{"formula": "cubic LiMg₃", "sg": "Fm3̄m, cubic", "xc": "linear response in PBEsol", "electron-phonon coupling constant": 0.25}